First-principles data

Within BEEF-vdW, orthorhombic NbW3C4 (#42) (remark: doubtful: it includes the strain energy of another functional's geometry) is found to have an energy of mixing from WC and NbC in the P-6m2 structure of 3.911 meV/atom.